DFT results

| crystal | symmetry | functional | specific surface energy [J/m^2] |
|---|---|---|---|
| HfO$_{4}$Pb (010) | No. 13 | r2SCAN | 1.03 |